DFT results

CoPtZrSi2 in F222, #22 by r2SCAN+rVV10 (remark: doubtful: it includes the strain energy of another functional's geometry) => formation energy -0.84 eV/atom
LiSb3O4Br2 in Amm2, #38, (100) biaxial strain, ε = -1% by MACE-MPA-0 (machine-learned potential) => energy relative to the unstrained cell 1.255 meV/atom, mean in-plane stress, positive in tension -1.126 GPa